Task: estimate the PBEsol result for a neutral Si vacancy (4-fold site) in YPt2Si2 (P4/nmm) (30-atom cell).
Answer: DOS near EF (about ±0.4 eV) 0.492 states/eV per atom

Q: What does PBEsol give for HfTi2NbSi8 (Pm)?
A: The DOS near EF (about ±0.4 eV) is 0.360 states/eV per atom.

Task: estimate the LDA result for cubic dititanium carbide.
Answer: DOS near EF (about ±0.4 eV) 0.531 states/eV per atom

Q: What does PBEsol give for ordered Zn0.75Cd0.25O (Pm-3m) (remark: doubtful)?
A: The DOS near EF (about ±0.4 eV) is 0.035 states/eV per atom.

Task: estimate the PBEsol result for B substituting for C (next to 2 Mo and 4 W) in WMoC2 (Pmm2) (1 in 16).
Answer: DOS near EF (about ±0.4 eV) 0.241 states/eV per atom

Task: estimate the rev-vdW-DF2 result for a substitutional Ta impurity at the Nb site in NbWTe4 (P-6m2) (25% Ta substitution) (remark: doubtful: the cells may differ in a second way, such as a distortion that only some of them made, so their differences needn't come from the stated change).
Answer: DOS near EF (about ±0.4 eV) 0.453 states/eV per atom

Task: estimate the rev-vdW-DF2 result for the (10-10) surface of WN (P63mc) (10.1 Å film).
Answer: DOS near EF (about ±0.4 eV) 0.618 states/eV per atom

Q: What does BLYP give for ordered SrNiSi0.5Ge0.5 (Pmm2)?
A: The DOS near EF (about ±0.4 eV) is 0.804 states/eV per atom.